Computed values

Cs2SiH4F2 (C2/m); r2SCAN + SOC; spin splitting of the valence band: 0.00 meV; α (VB spin splitting): 0.00 eV Å; conduction band spin-splitting energy: 0.00 meV; spin-splitting strength α in the conduction band: 0.00 eV Å
InCrUO6 (P-31c); r2SCAN+U; E_hull: 42 meV per atom; mass per unit volume: 7.64 g/cm3
calcium vanadate fluoride (P63/m); r²SCAN; E_hull: 0.0 meV per atom; atomisation energy per atom: 6.03 eV atom⁻¹; mass per unit volume: 3.29 g/cm3
V2Ni21B6 (Fm-3m); r²SCAN; atomic volume: 9.5 Å3/atom
RbMgScBr6 (P-31c); r2SCAN+rVV10; effective mass of electrons in the (001) plane: 17 m₀
KNbB2O6 (Pmn21); HSE; calculated Eg^dir: 5.15 eV; calculated band gap including spin-orbit coupling: 4.91 eV
KPdRhF6 (Imma); r²SCAN; F 2p orbital occupancy per atom: 5.6; occupied F 2p band center relative to the valence band maximum: -4.56 eV
AlTeBr (P21/c); r2SCAN+rVV10; shortest Al–Br distance: 2.29 Å; shortest Al–Te distance: 2.64 Å
Fe3Zn4 (P63/m); r²SCAN; magnetization M: 1.11 μ_B/atom
Y5Ni2Se2 (Cmce); r²SCAN; average interband contribution to Im(ε) in the 800–2500 nm range: 25
Sc10RuAl3 (P63/mmc); r²SCAN; atomic volume: 21.8 Å3/atom
La2Fe2I (P63/mmc); r2SCAN+rVV10; largest magnetic moment from the spin density integrated over an atomic sphere: 2.33 μ_B; relative energy of the lowest-lying non-altermagnetic spin structure (lowest altermagnet taken as zero): -17 meV per magnetic atom
GeSe2F5 (C2/m); r2SCAN+rVV10; 11 component of the elastic stiffness tensor in Voigt notation: 29.0 GPa; 12 component of the elastic stiffness tensor in Voigt notation: 11.4 GPa; 13 component of the elastic stiffness tensor in Voigt notation: 19.0 GPa; 22 component of the elastic stiffness tensor in Voigt notation: 211 GPa; 23 component of the elastic stiffness tensor in Voigt notation: 18.9 GPa; 33 component of the elastic stiffness tensor in Voigt notation: 50.5 GPa
SnNb(PO4)3 (R3c); r²SCAN; calculated bandgap: 3.60 eV
Ba4AlNbO8 (Cmmm); r²SCAN; O 2p orbital occupancy per atom: 5.2; occupied O 2p band center relative to the valence band maximum: -1.99 eV
Ba2Mg6ZnIn (R-3m); r²SCAN; Bader partial charge averaged over Ba sites: 1.12 e; Bader partial charge averaged over Mg sites: 0.94 e; Bader partial charge averaged over Zn sites: -3.95 e; Bader partial charge averaged over In sites: -3.92 e
sarabauite (CaSb10O10S6); r²SCAN; E_hull: 0.0 meV per atom; atomisation energy per atom: 3.90 eV atom⁻¹; mass per unit volume: 4.77 g/cm3; energy of formation including the spin-orbit interaction: -1.163 eV atom⁻¹ [measured: density 4.8 g/cm³ (sarabauite, directly measured, natural mineral)]
Y2CrO6 (C2/c); r²SCAN; VB1–VB2 splitting: 0.00 eV
C9H15NO2 (P1); r2SCAN+rVV10; shortest H–N distance: 1.03 Å; shortest C–H distance: 1.09 Å; shortest C–O distance: 1.22 Å
Rb2NaCeF6 (I4/m); r2SCAN+U; F 2p orbital occupancy per atom: 5.6; occupied F 2p band center relative to the valence band maximum: -5.38 eV
CaMgGa (Pnma); r²SCAN; Mg NQCC (absolute value): 2.31 MHz; highest NQR transition frequency for Mg: 0.661 MHz; EFG Vzz (Ga): 3.32 ×10²¹ V/m²; EFG asymmetry parameter η at the Ga site: 0.72; Ga NQCC (absolute value): 13.7 MHz; highest NQR transition frequency for Ga: 7.44 MHz
β-LiAsSe2; r²SCAN; As NQCC (absolute value): 127 MHz; highest NQR transition frequency for As: 65.0 MHz
VNiGa2 (P4/mmm); r²SCAN; plasma energy ħω_p: 3.30 eV; root mean square (RMS) electron velocity on the Fermi surface: 4.07 ×10⁵ m/s; product of electrical resistivity ρ and carrier mean free path λ: 19.8 ×10⁻¹⁶ Ω m²; smallest principal plasma frequency: 3.21 eV; largest principal value of ωp: 3.48 eV; ρ0λ along the best axis: 18.5 ×10⁻¹⁶ Ω m²
La2Ru2Ga2B (C2/m); r²SCAN; Bader partial charge averaged over La sites: 1.50 e; Bader partial charge averaged over Ru sites: -1.01 e; Bader partial charge averaged over Ga sites: -0.33 e; Bader partial charge averaged over B sites: -0.33 e
Y6SnS5 (C2/m); r²SCAN; B0: 87 GPa
Zr4Ni3Rh (Pmm2); r²SCAN; atomic volume: 17.0 Å3/atom
Sr3MgCu3 (Cmcm); r²SCAN; shortest Cu–Cu distance: 2.55 Å; shortest Mg–Cu distance: 2.83 Å; shortest Sr–Cu distance: 3.07 Å
La2ZnAl3 (Fmmm); r²SCAN; N(EF): 0.63 per eV per atom
CuPdSe (C2/m); r²SCAN; reflectivity (450 nm): 39 %; reflectivity (550 nm): 47 %; reflectivity (633 nm): 47 %; reflectivity (650 nm): 48 %
NbAuZnAl (Pmmm); r²SCAN; B0: 153 GPa
Lu2CuPo2O6(SO4)2 (P-1); r2SCAN+U; μ_0M_s: 0.039 T
BaSrPd (C2/m); r2SCAN+rVV10; Sr NQCC (absolute value): 2.05 MHz; highest NQR transition frequency for Sr: 0.337 MHz; EFG Vzz (Pd): -0.62 ×10²¹ V/m²; EFG asymmetry parameter η at the Pd site: 0.34; Pd NQCC (absolute value): 9.87 MHz; highest NQR transition frequency for Pd: 2.89 MHz